Computed values

rhombohedral Y$_{6}$ScInN$_{8}$ [R$\bar{3}$m, rhombohedral] (-2% equibiaxial strain in (10$\bar{1}$0)) was studied in DFT (LDA), where its computed min. direct gap equals 0.629 eV. tetragonal BaH$_{2}$GeO$_{4}$ [I$\bar{4}$2d, tetragonal] was studied in DFT (LDA), where its computed min. direct gap equals 4.293 eV. Within DFT-PBEsol, rhombohedral SrMgOS [R3m, rhombohedral] (at 4 gigapascals) is found to have a computed min. direct gap of 2.176 eV. Within DFT-PBEsol, monoclinic AsGaY$_{2}$N$_{4}$ [Pm, monoclinic] is found to have a computed min. direct gap of 0.844 eV.